We ran LAK on r²SCAN geometries on an O atom (neighbours Ga at 1.85 Å (which has 4 O), Zn at 2.05 Å (4 O), Zn at 2.13 Å (5 O), In at 2.15 Å (5 O); 3.01 Å from the defect) at an O vacancy (charge 0; the missing O was bonded to 1 In, 1 Ga and 1 Zn; nearest metals Ga at 1.8 Å, In at 2.1 Å, Zn at 2.4 Å, Ga at 2.8 Å and Ga at 3.2 Å) in amorphous InGaZnO4 (remark: such values missed their lab check; a learned potential made the glass; it may ionize in a larger cell) and found that its NQCC C_Q for ¹⁷O is -2.82 MHz and its quadrupolar asymmetry parameter η_Q is 0.27.